Computed values

At the PBEsol level, the (110) face of monoclinic Mg2Nb2O7 (No. 12) (5.2 Å film) shows a surface energy of 0.8 J/m².

At the MACE-MPA-0+D3(BJ) (machine-learned potential) level, the (010) face of monoclinic Ag2CdSiS3Se (No. 8) (11.7 Å film) shows a surface energy of 0.6 J/m².

According to r2SCAN, the (110) face of tetragonal Sc3Rh2Ag (No. 123) (9.0 Å film) has a surface energy of 1.5 J/m².

According to r²SCAN+SOC, the (010) face of monoclinic Hf3PTe3 (No. 11) (3.8 Å film) (remark: doubtful: it includes the strain energy of another functional's geometry) has a surface energy of 0.8 J/m².

At the HISS level, the (11-20) face of trigonal Sr3SSe2 (No. 164) (8.7 Å film) (remark: doubtful: it includes the strain energy of another functional's geometry) shows a surface energy of 0.8 J/m².

At the r2SCAN level, the (100) face of tetragonal SrRhGa (No. 129) (4.4 Å film) shows a surface energy of 1.0 J/m².

According to r2SCAN, the (010) face of monoclinic Cd3ZnSe3Te (No. 8) (10.7 Å film) has a surface energy of 0.3 J/m².

At the PBEsol level, the (100) face of tetragonal Ba2MgS2I2 (No. 139) (12.4 Å film) shows a surface energy of 0.5 J/m².

At the MACE-MPA-0 (machine-learned potential) level, the (010) face of monoclinic Ba2ZnAsSb (No. 11) (11.5 Å film) shows a surface energy of 0.6 J/m².

At the OFR2 level, the (001) face of monoclinic HfNb2Mo8 (No. 12) (20.6 Å film) (remark: doubtful: it includes the strain energy of another functional's geometry) shows a surface energy of 3.2 J/m².

At the PBEsol level, the (10-10) surface of YbAuSb (P63mc) (12.1 Å film) shows a surface energy of 1.0 J/m².

According to SG4, the (11-20) surface of MgSn2As2 (R-3m) (6.1 Å film) (remark: doubtful: it includes the strain energy of another functional's geometry) has a surface energy of 0.6 J/m².